- RuSi [Pm-3m], under a constant hydrostatic pressure of 8 GPa, in tension along [100], other stresses relaxed, stress and strain counted from the hydrostatic state: DFT-r2SCAN (remark: not checked against measurements; in r2SCAN an instability sets in before the peak) ideal tensile strength (first peak of the true stress) 32.1 GPa, engineering tensile strain at the peak stress 10.9 %
- Σ3 (111)[1-10] symmetric tilt grain boundary in fluorite NiSi2, pulled along its normal at 0 K with the lateral lattice held, 30-site bicrystal 3.8 Å across at its narrowest with boundaries 16 Å apart, 450 eV cutoff: DFT-r2SCAN (remark: not checked against measurements; usually a few % past an instability) ideal tensile strength (the highest normal stress) 14.3 GPa
- BaSnO3 [Pm-3m], cubic perovskite structure, in tension along [100], other stresses relaxed: RPBE (remark: the same calculation in r2SCAN missed its lab check; in r2SCAN an instability sets in before the peak) ideal tensile strength (first peak of the true stress) 14.8 GPa
- GaN [P63mc], ordered alloy with B on 1 of 8 Ga sites, wurtzite structure, neutral Ga7BN8 cell of symmetry P3m1, in tension along [0001], other stresses relaxed: HSE06 on r2SCAN geometries (remark: not checked against measurements; earlier instabilities weren't tested) ideal tensile strength (estimated at r2SCAN's peak strain) 27.7 GPa
- Co [P63/mmc], under a constant hydrostatic pressure of 8 GPa, in tension along [0001], other stresses relaxed, stress and strain counted from the hydrostatic state: DFT-PBEsol (remark: not checked against measurements; in PBEsol an instability sets in before the peak) ideal tensile strength (first peak of the true stress) 48.4 GPa, engineering tensile strain at the peak stress 27.5 %
- NbC [Fm-3m], in tension along [100], other stresses relaxed: DFT-r2SCAN (remark: this method missed its lab check; in r2SCAN an instability sets in before the peak) ideal tensile strength (first peak of the true stress) 39.8 GPa, ratio of the ideal strength to the Young's modulus 0.063
- W [Im-3m], ordered alloy with aluminum at a site fraction x = 1/16 on the tungsten sublattice, neutral W15Al cell of symmetry Pm-3m, in tension along [100], other stresses relaxed: DFT-r2SCAN (remark: not checked against measurements; earlier instabilities weren't tested) ideal tensile strength (first peak of the true stress) 27.6 GPa, engineering tensile strain at the peak stress 15 %, change in the ideal tensile strength from the pure host's -14.6 %
- ZnS [P63mc], wurtzite structure, in tension along [10-10], other stresses relaxed: DFT-PBEsol (remark: the same calculation in r2SCAN missed its lab check) ideal tensile strength (first peak of the true stress) 12.5 GPa